Formula; Space group; System; Functional; Density of electronic states g(E) within roughly 0.2 eV on either side of the Fermi level [states/eV per atom]
orthorhombic vanadium-gallium (V₃Ga); No. 65; (010) surface, film thickness 8.3 Å; PW91; 1.004